Computed values

Q: What does transition-state theory on rev-vdW-DF2//r2SCAN+rVV10 give for the reaction Ru(tmm)(CO)3 → Ru(tmm)(CO)2* + CO (Ru(tmm)(CO)3 = tricarbonyl(trimethylenemethane)ruthenium) on hydroxylated hexagonal La2O3(0001), with 10.0 OH per nm² (1.20 nm² cell, gas at 10 Pa) (remark: this method missed its lab check on sticking probabilities; a lower path may exist; includes a rearrangement of the surface; other bonds change too; the slab has a lower form; the surface has many forms, and lower ones may exist; with estimated vibrations)?
A: The log10(net TOF / s⁻¹) at 150 °C, without competing reactions is -14.0, the log10(net TOF / s⁻¹) at 250 °C, without competing reactions is -11.6, the log10(net TOF / s⁻¹) at 350 °C, without competing reactions is -9.9 and the log10(net TOF / s⁻¹) at 450 °C, without competing reactions is -8.7.

Task: estimate the transition-state theory on ωB97M-V//r2SCAN+rVV10 result for the reaction O-H* + Y(MeCp)3 → O-Y(MeCp)2* + MeCpH (Y(MeCp)3 = tris(methylcyclopentadienyl)yttrium) at a full inhibitor layer of (dimethylamino)trimethylsilane (bound by SiMe3(NMe2) + H* → SiC3H9* + C2H7N; 2.5 per nm²), less one molecule per cell, on amorphous HfO2 with 6.7 OH per nm² (1.19 nm² cell, gas at 10 Pa) (remark: not checked against measurements; one patch of a glass that a learned potential made; with estimated vibrations).
Answer: log10(net TOF / s⁻¹) at 150 °C, without competing reactions -6.9, log10(net TOF / s⁻¹) at 250 °C, without competing reactions -6.0 and log10(net TOF / s⁻¹) at 350 °C, without competing reactions -5.6

Q: What does transition-state theory on rev-vdW-DF2//r2SCAN+rVV10 give for the reaction Mo(C6H6)2 → Mo(C6H6)* + C6H6* at a full inhibitor layer of butanethiol (bound by BuSH → C4H9S* + ½ H2; 6.1 per nm²) on bare W(110) (1.48 nm² cell, gas at 10 Pa) (remark: not checked against measurements; a structure isn't fully relaxed; from a constrained structure, not a true saddle; the final products' energy is unknown; the inhibitors move aside, over an unknown barrier; with estimated vibrations)?
A: The log10(net TOF / s⁻¹) at 150 °C, without competing reactions is -101.4, the log10(net TOF / s⁻¹) at 250 °C, without competing reactions is -82.3 and the log10(net TOF / s⁻¹) at 350 °C, without competing reactions is -69.3.

Task: estimate the transition-state theory on optB88-vdW//r2SCAN+rVV10 result for the reaction Hf(NMe2)4 → C8H23HfN4* + H* (by C-H scission; Hf(NMe2)4 = tetrakis(dimethylamido)hafnium) at a full inhibitor layer of butanal (bound by butanal → C4H7O* + H*; 3.8 per nm²), less one molecule per cell, on bare (001) face of TiSi2 in the C54 structure (Strukturbericht notation) (lateral cell area 1.57 nm², under 10 Pa of gas) (remark: not checked against measurements; a product has no bond to the surface, and might desorb; assumes that the H is carried off; the inhibitors move aside, over an unknown barrier; the slab has a lower form; with estimated vibrations).
Answer: log10(net TOF / s⁻¹) at 150 °C, without competing reactions -6.3, log10(net TOF / s⁻¹) at 250 °C, without competing reactions -6.0 and log10(net TOF / s⁻¹) at 350 °C, without competing reactions -6.2

Q: What does transition-state theory on ωB97M-V//r2SCAN+rVV10 give for the reaction CoCp(CO)2 → Co(C5H5)(CO)* + CO (CoCp(CO)2 = dicarbonyl(cyclopentadienyl)cobalt) at a full inhibitor layer of acetic acid (bound by AcOH + OH* → C2H3O2* + H2O; 0.7 per nm²) on methylated amorphous SiO2 (a model of SiOCH), with 2.8 Si-CH3 and 1.4 OH per nm² (1.45 nm² cell, gas at 10 Pa) (remark: not checked against measurements; its electronic state is in doubt; one patch of a glass that a learned potential made; the slab may have a lower form; with estimated vibrations)?
A: The log10(net TOF / s⁻¹) at 150 °C, without competing reactions is -11.4, the log10(net TOF / s⁻¹) at 250 °C, without competing reactions is -9.3 and the log10(net TOF / s⁻¹) at 350 °C, without competing reactions is -7.9.

Q: What does transition-state theory on ωB97M-V//r2SCAN+rVV10 give for the reaction O-H* + MoO2(acac)2 → O-MoO2(acac)* + Hacac (MoO2(acac)2 = bis(acetylacetonato)dioxomolybdenum) at a full inhibitor layer of acetic acid (bound by AcOH + OH* → C2H3O2* + H2O; 5.4 per nm²), less one molecule per cell, on amorphous Al2O3 with 7.2 OH per nm² (1.11 nm² cell, gas at 10 Pa) (remark: not checked against measurements; one patch of a glass that a learned potential made; the inhibitors move aside, over an unknown barrier; the reference layer relaxed to a lower form; the slab has a lower form; with estimated vibrations)?
A: The log10(net TOF / s⁻¹) at 150 °C, without competing reactions is -19.0, the log10(net TOF / s⁻¹) at 250 °C, without competing reactions is -15.8 and the log10(net TOF / s⁻¹) at 350 °C, without competing reactions is -14.0.

Q: What does transition-state theory on optB88-vdW//r2SCAN+rVV10 give for the reaction Si(OH)(OtBu)3 → C12H27O4Si* + H* (by O-H scission; Si(OH)(OtBu)3 = tris(tert-butoxy)(hydroxy)silane) at a full inhibitor layer of butanethiol (bound by BuSH → C4H9S* + ½ H2; 6.1 per nm²) on clean Cu(111) (lateral cell area 1.48 nm², under 10 Pa of gas) (remark: not checked against measurements; a structure isn't fully relaxed; a surface atom is drawn up, over an unknown barrier; an inhibitor lifts off the surface, over an unknown barrier; from a constrained structure, not a true saddle; includes a rearrangement of the surface; the final products' energy is unknown; with estimated vibrations)?
A: The log10(net TOF / s⁻¹) at 150 °C, without competing reactions is -38.0, the log10(net TOF / s⁻¹) at 250 °C, without competing reactions is -31.1 and the log10(net TOF / s⁻¹) at 350 °C, without competing reactions is -26.4.

Q: What does transition-state theory on rev-vdW-DF2//r2SCAN+rVV10 give for the reaction Ru(tmm)(CO)3 → Ru(tmm)(CO)2* + CO* (Ru(tmm)(CO)3 = tricarbonyl(trimethylenemethane)ruthenium) at a full inhibitor layer of 1,2-ethanedithiol (bound by ethanedithiol → C2H5S2* + ½ H2; 3.4 per nm²) on clean TiN(100) (lateral cell area 1.78 nm², under 10 Pa of gas) (remark: not checked against measurements; an unconfirmed saddle; its electronic state is in doubt; the product can fall back, so it assumes a further step that takes 1 s; the reference layer relaxed to a lower form; with estimated vibrations)?
A: The log10(net TOF / s⁻¹) at 150 °C, without competing reactions is -18.6, the log10(net TOF / s⁻¹) at 250 °C, without competing reactions is -17.3 and the log10(net TOF / s⁻¹) at 350 °C, without competing reactions is -16.7.

Task: estimate the transition-state theory on rev-vdW-DF2//r2SCAN+rVV10 result for the reaction [C4H9S]* + MoCl5 → Cl* + [C4H9S]MoCl4 at a full inhibitor layer of butanethiol (bound by BuSH + OH* → C4H9S* + H2O; 5.7 per nm²) on wurtzite CoO(0001) with 5.7 bridging OH per nm² (a model of cobalt's native oxide) (1.40 nm² cell, gas at 10 Pa) (remark: not checked against measurements; from a constrained structure, not a true saddle; in the adsorbed product the ligand only bridges to the surface; its electronic state is in doubt; other bonds change too; the separated products may be too high; the top may be a constrained point on the way into the layer; this method nearly closes the oxide's gap; with estimated vibrations).
Answer: log10(net TOF / s⁻¹) at 250 °C, without competing reactions -19.8, log10(net TOF / s⁻¹) at 400 °C, without competing reactions -15.5 and log10(net TOF / s⁻¹) at 550 °C, without competing reactions -12.8

Task: estimate the transition-state theory on ωB97M-V//r2SCAN+rVV10 result for the reaction C4H10O3P* + H2O → BuPO3H2 + OH* at a full inhibitor layer of butylphosphonic acid (bound by BuPO3H2 + OH* → PC4H10O3* + H2O; 3.4 per nm²) on native oxide of molybdenum, modeled as amorphous MoO3 with 4.1 OH per nm² (lateral cell area 1.46 nm², under 10 Pa of gas) (remark: r2SCAN+rVV10 missed its lab check on layers' densities and losses; from a constrained structure, not a true saddle; one patch of a glass that a learned potential made; with estimated vibrations).
Answer: log10(net TOF / s⁻¹) at 150 °C, without competing reactions -9.7, log10(net TOF / s⁻¹) at 250 °C, without competing reactions -7.2, log10(net TOF / s⁻¹) at 350 °C, without competing reactions -5.5 and log10(net TOF / s⁻¹) at 450 °C, without competing reactions -4.2

Task: estimate the transition-state theory on r2SCAN+rVV10 result for the reaction MoCl5 → MoCl4* + Cl* at a full inhibitor layer of butyltrihydroxysilane (bound by Si(nBu)(OH)3 → SiC4H11O3* + ½ H2; 5.2 per nm²), less one molecule per cell, on clean Mo(110) (lateral cell area 1.54 nm², under 10 Pa of gas) (remark: not checked against measurements; each molecule is taken to wait as the bound ion; from a constrained structure, not a true saddle; the adsorbed precursor is ionized, so this holds only at about one per cell; the product can fall back, so it assumes a further step that takes 1 s; the reference layer relaxed to a lower form; the top is only an upper limit; the top may be a constrained point on the way into the layer; with estimated vibrations).
Answer: log10(net TOF / s⁻¹) at 250 °C, without competing reactions -1.2, log10(net TOF / s⁻¹) at 400 °C, without competing reactions -1.2 and log10(net TOF / s⁻¹) at 550 °C, without competing reactions -2.4

Task: estimate the transition-state theory on optB88-vdW//r2SCAN+rVV10 result for the reaction N-H* + Ru(EtCp)2 → N-Ru(EtCp)* + EtCpH (Ru(EtCp)2 = bis(ethylcyclopentadienyl)ruthenium) at a full inhibitor layer of phenol (bound by phenol → C6H5O* + H*; 1.7 per nm²), less one molecule per cell, on amorphous Si3N4 with 4.3 NH2 and 4.3 NH per nm² (1.16 nm² cell, gas at 10 Pa) (remark: not checked against measurements; an unconfirmed saddle; its edge-sharing tetrahedra may be unusually reactive; one patch of a glass that a learned potential made; the slab has a lower form; with estimated vibrations).
Answer: log10(net TOF / s⁻¹) at 150 °C, without competing reactions -19.7, log10(net TOF / s⁻¹) at 250 °C, without competing reactions -13.3 and log10(net TOF / s⁻¹) at 350 °C, without competing reactions -10.5